DFT results

| crystal | case | functional | remark | result |
|---|---|---|---|---|
| SF6/a-InGaZnO4 with 6.9 surface OH groups per nm² | associative (non-dissociative) adsorption at 0.86 nm⁻² | HSE06-D3//r²SCAN+rVV10 | not checked against measurements; one small patch, and a learned potential made the glass; the surface is metastable, as it has a lower form | adsorption energy (negative if bound) -0.35 eV |
| methylated amorphous SiO2 with 2.8 Si-CH3/nm² and 1.4 OH/nm² (model of SiOCH) | benzaldehyde adsorbed, at a gas pressure of 10 Pa, in a 1.45 nm² simulation cell | transition-state theory on rev-vdW-DF2//r²SCAN+rVV10 | not checked against measurements; a lower, reacted state exists; one patch of a glass that a learned potential made; the slab may have a lower form | log10 of the equilibrium fractional coverage by the intact molecule, ignoring reactions (250 °C) -6.8 |